Compound	Theory	Remark	Shortest Si–Hf bond length between adsorbate and surface [Å]	Shortest I–Hf bond length between adsorbate and surface [Å]	Chlorine–silicon bond length in the adsorbate [Å]	d_max(Si-I) within the adsorbate [Å]
SiClI₂* on Si-terminated HfSi(210) (cell axes b < c < a)	rev-vdW-DF2	some starts fell apart, so it may be short-lived	2.64	2.94	2.11	2.75